Simulation summary

compound	symmetry	method	result
KLiSeCl6	P312	r2SCAN + spin-orbit coupling	valence-band spin splitting 25 meV; spin splitting Δ_CB 210 meV
Fr2TlScBr6	Fm-3m	r2SCAN + spin-orbit coupling	valence-band spin splitting 0.00 meV; coefficient α of the SOC-induced valence-band spin splitting 0.00 eV Å; spin splitting Δ_CB 0.00 meV; spin-splitting parameter α of the conduction band 0.00 eV Å
Ca2GaGeN	P21/m	r2SCAN + spin-orbit coupling	valence-band spin splitting 0.00 meV; coefficient α of the SOC-induced valence-band spin splitting 0.00 eV Å; spin splitting Δ_CB 0.00 meV; spin-splitting parameter α of the conduction band 0.00 eV Å
LiVF6	C2/m	r2SCAN + spin-orbit coupling	valence-band spin splitting 0.00 meV; coefficient α of the SOC-induced valence-band spin splitting 0.00 eV Å; spin splitting Δ_CB 0.00 meV; spin-splitting parameter α of the conduction band 0.00 eV Å
CaCdSnO4	Imma	r2SCAN + spin-orbit coupling	valence-band spin splitting 0.00 meV; coefficient α of the SOC-induced valence-band spin splitting 0.00 eV Å; spin splitting Δ_CB 0.00 meV; spin-splitting parameter α of the conduction band 0.00 eV Å
Li2NbVOs2Ge2	P-4m2	r2SCAN + spin-orbit coupling	valence-band spin splitting 0.00 meV; coefficient α of the SOC-induced valence-band spin splitting 0.18 eV Å; spin splitting Δ_CB 0.00 meV
In3ZrCl7	Cm	r2SCAN + spin-orbit coupling	valence-band spin splitting 0.00 meV; coefficient α of the SOC-induced valence-band spin splitting 0.08 eV Å; spin splitting Δ_CB 3 meV
Sr4Bi2O	I4/mmm	r2SCAN + spin-orbit coupling	valence-band spin splitting 0.00 meV; coefficient α of the SOC-induced valence-band spin splitting 0.00 eV Å; spin splitting Δ_CB 0.00 meV; spin-splitting parameter α of the conduction band 0.00 eV Å
calcium titanium sulfide	P1	r2SCAN + spin-orbit coupling	valence-band spin splitting 6 meV; spin splitting Δ_CB 0.00 meV
Fr4TlCl5	I4	r2SCAN + spin-orbit coupling	valence-band spin splitting 1 meV; spin splitting Δ_CB 10 meV
SrScInBr6	P-31c	r2SCAN + spin-orbit coupling	valence-band spin splitting 0.00 meV; coefficient α of the SOC-induced valence-band spin splitting 0.00 eV Å; spin splitting Δ_CB 0.00 meV; spin-splitting parameter α of the conduction band 0.00 eV Å
C32H20Co2N2O8	C2/m	r2SCAN + spin-orbit coupling	valence-band spin splitting 0.00 meV; coefficient α of the SOC-induced valence-band spin splitting 0.00 eV Å; spin splitting Δ_CB 0.00 meV; spin-splitting parameter α of the conduction band 0.00 eV Å